Pb4SSeTe2 in Fmmm by PET-OMAD-S (machine-learned potential) -> E$_f$ -0.43 eV atom⁻¹